{"formula": "MnRuGa2", "sg": "Fm-3m", "xc": "r2SCAN meta-GGA", "formation enthalpy [eV per atom]": -0.28}
{"formula": "Li3Nb3Mo4B20", "sg": "P2/m", "xc": "r2SCAN meta-GGA", "formation enthalpy [eV per atom]": -0.48}
{"formula": "MgAl2SiO6", "sg": "C2/m", "xc": "r2SCAN meta-GGA", "formation enthalpy [eV per atom]": -3.10}
{"formula": "YScPa2O8", "sg": "P4/mmm", "xc": "r2SCAN meta-GGA", "formation enthalpy [eV per atom]": -3.94}
{"formula": "ordered Sc2RuCd0.5Zn0.5", "sg": "P4/mmm", "xc": "r²SCAN+rVV10", "formation enthalpy [eV per atom]": -0.52}
{"formula": "Y3MoN5", "sg": "Pnma", "xc": "HSE06 hybrid DFT", "formation enthalpy [eV per atom]": -1.33}
{"formula": "chalcopyrite lithium indium ditelluride", "sg": "I-42d", "xc": "HSE06 hybrid DFT", "formation enthalpy [eV per atom]": -0.77}
{"formula": "Sc2NiGa", "sg": "Fm-3m", "xc": "r2SCAN meta-GGA", "formation enthalpy [eV per atom]": -0.55}
{"formula": "Au4MoTe4", "sg": "P1", "xc": "r²SCAN+rVV10", "formation enthalpy [eV per atom]": -0.06}
{"formula": "Ti2GeWN6", "sg": "P21/c", "xc": "r2SCAN meta-GGA", "formation enthalpy [eV per atom]": -0.97}
{"formula": "SbTe3", "sg": "R-3m", "xc": "r²SCAN+rVV10", "formation enthalpy [eV per atom]": -0.05}
{"formula": "Al3O4", "sg": "C2/c", "xc": "r2SCAN meta-GGA", "formation enthalpy [eV per atom]": -3.09}
{"formula": "BiFeO4", "sg": "I41md", "xc": "r2SCAN meta-GGA", "formation enthalpy [eV per atom]": -1.18}
{"formula": "GeN", "sg": "P3m1", "xc": "r2SCAN meta-GGA", "formation enthalpy [eV per atom]": 0.05}
{"formula": "K4FeTe3", "sg": "P213", "xc": "r2SCAN meta-GGA", "formation enthalpy [eV per atom]": -0.96}
{"formula": "PrEuTiO4", "sg": "Cc", "xc": "r²SCAN+U", "formation enthalpy [eV per atom]": -3.38}
{"formula": "Ag2BeSiO4", "sg": "I-4", "xc": "r2SCAN meta-GGA", "formation enthalpy [eV per atom]": -1.94}
{"formula": "LaSbTe3", "sg": "Ama2", "xc": "r²SCAN+rVV10", "formation enthalpy [eV per atom]": -1.00}
{"formula": "cadmium(II) telluride", "sg": "Pm-3n", "xc": "r²SCAN+rVV10", "formation enthalpy [eV per atom]": -0.36, "experimental value": "CdTe (zincblende, F-43m): formation enthalpy -22.1 kcal/mol"}
{"formula": "chalcopyrite zinc tin nitride", "sg": "I-42d", "xc": "DFT (PBEsol)", "formation enthalpy [eV per atom]": -0.04}
{"formula": "Pt2ZnGa", "sg": "I4/mmm", "xc": "r2SCAN meta-GGA", "formation enthalpy [eV per atom]": -0.61}
{"formula": "BeAl2SnN4", "sg": "Pmn21", "xc": "r²SCAN+rVV10", "formation enthalpy [eV per atom]": -1.09}
{"formula": "KLaSi", "sg": "P4/nmm", "xc": "r2SCAN meta-GGA", "formation enthalpy [eV per atom]": -0.26}
{"formula": "NbO2", "sg": "P21/c", "xc": "r²SCAN+rVV10", "formation enthalpy [eV per atom]": -2.84, "experimental value": "NbO2 (I41/a): formation enthalpy -796.2 kJ/mol (298 K)"}